We ran r2SCAN molecular dynamics on one impact of a neutral 50 eV Ar atom on a-Si₃N₄ with F and NH after structural rearrangement (incident at 75° from the normal, on a line that passes 1.95 Å from F 0.4 Å below the top and 1.99 Å from H 0.7 Å above the top, slab at 0 K) (remark: one trajectory, not a mean; a learned potential made the glass) and found that its kinetic energy of the retained atoms at the end of the 256 fs run is 1.56 eV, its potential energy change at the end of the simulation (256 fs) is 4.43 eV and its cumulative energy removed by heat-bath damping at the end of the run (t = 256 fs) is 2.85 eV.
We ran r2SCAN molecular dynamics on one impact of a neutral 5 eV H atom on bare TiN(100) (incident along the normal, on a line that passes 1.08 Å from N at the top and 1.12 Å from Ti 0.2 Å below the top, slab at 0 K) (remark: the total energy wasn't well conserved; the error in the total energy is over a tenth of the energy lost; one trajectory, not a mean; leaves out the loss to the electrons, which may be larger) and found that its kinetic energy of the retained atoms at the end of the 91 fs run is 0.72 eV, its potential energy change at the end of the simulation (91 fs) is 0.58 eV and its cumulative energy removed by heat-bath damping at the end of the run (t = 91 fs) is 0.04 eV.
When one impact of a neutral 35 eV Ar atom on rearranged form of amorphous SiO2 with F (incident along the normal, aimed at a point 0.1 Å from the highest Si atom, on a line that passes 0.89 Å from F 0.8 Å above the top and 0.10 Å from Si 0.4 Å below the top, slab at 0 K) is calculated with r2SCAN molecular dynamics (remark: one trajectory, not a mean; a learned potential made the glass), the kinetic energy of the retained atoms at the end of the 234 fs run is 9.79 eV, the potential energy change at the end of the simulation (234 fs) is 15.08 eV and the cumulative energy removed by heat-bath damping at the end of the run (t = 234 fs) is 6.54 eV.
When one impact of a neutral 50 eV Ar atom on hydroxylated monoclinic HfO2(-111), with 2.3 terminal OH, 2.3 bridging OH and 2.3 H2O per nm² (incident along the normal, aimed at a point 0.1 Å from the highest Hf atom, on a line that passes 1.78 Å from O 1.0 Å below the top and 0.10 Å from Hf 2.1 Å below the top, slab at 0 K) is calculated with r2SCAN molecular dynamics (remark: the pseudopotentials make the closest collision's repulsion too high; the total energy wasn't well conserved; one trajectory, not a mean), the kinetic energy of the retained atoms at the end of the 420 fs run is 8.75 eV, the potential energy change at the end of the simulation (420 fs) is 12.55 eV and the cumulative energy removed by heat-bath damping at the end of the run (t = 420 fs) is 8.90 eV.
When one impact of a neutral 15 eV Ar atom on adsorbate-free GaN(10-10) (0 K slab, normal-incidence trajectory whose line lies 1.79 Å from N at the top and 1.80 Å from Ga 0.3 Å under the top) is calculated with r2SCAN molecular dynamics (remark: one trajectory, not a mean), the kinetic energy of the retained atoms at the end of the 218 fs run is 5.42 eV, the potential energy change at the end of the simulation (218 fs) is 4.82 eV and the cumulative energy removed by heat-bath damping at the end of the run (t = 218 fs) is 0.77 eV.
When one impact of a neutral 25 eV H atom on adsorbate-free MgO(100) (incident along the normal, on a line that passes 1.09 Å from O at the top and 1.11 Å from Mg at the top, slab at 0 K) is calculated with r2SCAN molecular dynamics (remark: the slab is thin for this impact; one trajectory, not a mean), the kinetic energy of the retained atoms at the end of the 97 fs run is 2.05 eV, the potential energy change at the end of the simulation (97 fs) is 2.42 eV and the cumulative energy removed by heat-bath damping at the end of the run (t = 97 fs) is 0.50 eV.
We ran r2SCAN molecular dynamics on one impact of a neutral 25 eV Ar atom on substrate-free graphene (impact along the surface normal, aimed at 0.1 Å from the centre of the broadest gap between the top-lying atoms, b = 1.32 Å and b = 1.36 Å relative to two top C atoms, slab at 0 K) (remark: one trajectory, not a mean) and found that its kinetic energy of the retained atoms at the end of the 147 fs run is 12.36 eV, its potential energy change at the end of the simulation (147 fs) is 9.31 eV and its cumulative energy removed by heat-bath damping at the end of the run (t = 147 fs) is 1.62 eV.
We ran r2SCAN molecular dynamics on one impact of a neutral 25 eV Ar atom on clean Si(100) (p(2×2), buckled dimers) (incident at 75° from the normal, on a line that passes 0.90 Å from Si at the top and 1.96 Å from Si 0.7 Å below the top, slab at 0 K) (remark: one trajectory, not a mean) and found that its kinetic energy of the retained atoms at the end of the 218 fs run is 1.75 eV, its potential energy change at the end of the simulation (218 fs) is 2.60 eV and its cumulative energy removed by heat-bath damping at the end of the run (t = 218 fs) is 0.72 eV.